{"formula": "MoNiSi", "sg": "Pnma", "case": "(100) surface, 6.0 Å film", "xc": "SOGGA", "remark": "doubtful: it includes the strain energy of another functional's geometry", "surface energy σ [J m⁻²]": 3.35}
{"formula": "monoclinic Cl3Co", "sg": "C2/m, monoclinic", "xc": "TM", "calculated widest DOS gap near the Fermi level EF [eV]": 1.345, "calculated ε(lowest unoccupied) − ε(highest occupied) [eV]": 1.345}
{"formula": "cubic IrPtSi", "sg": "F-43m, cubic", "xc": "hybrid DFT (HSE06)", "D(E) averaged from about 0.4 eV below to about 0.4 eV above EF [states/eV per atom]": 0.226}
{"formula": "tetragonal Al4CuTi", "sg": "I4/mmm, tetragonal", "xc": "DFT-PBEsol", "elastic modulus C33 [GPa]": 186.4, "elastic modulus C44 [GPa]": 57.37, "νH": 0.274}